Calculated properties

Li4CdN2 (space group R-3m)
functional: DFT (PBEsol)
ΔHf: -0.33 eV per atom

SrCd5 (space group P6/mmm)
functional: DFT (r2SCAN)
N(E) within ~0.2 eV of EF: 0.436 states/eV per atom